Task: estimate the DFT-HSE06 result for ordered ScMnSi₀.₇₅Ge₀.₂₅ (space group Pm).
Answer: DOS within ~0.4 eV of EF 0.382 states/eV per atom, near-EF spin polarization -59.10 %, maximum spin magnetic moment on a single atom 4.163 μ_B and mixing energy relative to ScMnSi and ScMnGe in the Pnma structure -0.579 meV/atom

Task: estimate the DFT-PBEsol result for the (101) surface of BaCaAsF (space group P4/nmm) (8.4 Å thick film) (remark: doubtful: the cells may differ in a second way, such as a distortion that only some of them made, so their differences needn't come from the stated change).
Answer: CBM depth below vacuum 2.05 eV